Simulation summary

r2SCAN meta-GGA predicts that Rh migration by the vacancy mechanism in TiSi in Pnma (on Ti's site, paired with a vacancy of Ti, axes b < c < a) (remark: this method missed its lab check) has an E_a for diffusion at constant c_v of 2.78 eV.
LC-ωPBE-D3(BJ)/SMD//B3LYP-D4 with no outer waters predicts that the solution-phase equilibrium C₂H₄NO₂⁻ + [La(C₂H₄NO₂)(H₂O)₈]²⁺ ⇌ [La(C₂H₄NO₂)₂(H₂O)₅]⁺ + 3 H₂O (solvent: water) (ligand, in any protonation state: glycinate) (remark: the same calculation in ωB97M-V/SMD missed its lab check; the method's mean absolute error on like measurements is 10.4 log units) has a lg K for complex formation at 25 °C of 11.2.